First-principles data

cubic BAs (F-43m), As on B's site next to interstitial H, in its lowest form at each charge | DD-r2SCAN (remark: not checked against measurements) | lowest eigenvalue of the elastic dipole tensor in charge state 0 (positive for lattice expansion) 15.6 eV | P2 (q = 0), elastic dipole tensor eigenvalue with P1 ≤ P2 ≤ P3 (positive for expansion) 19.8 eV | largest principal value of the elastic dipole tensor in charge state 0 (positive for lattice expansion) 19.8 eV